We ran SevenNet-0 (machine-learned potential) on an O atom occupying a N lattice site in La2NP (R-3m, #166) (+1% (0001) biaxial strain ({111} of the parent cubic lattice), 1 out of 7 replaced) and found that its substitution energy E_sub is -3.18 eV.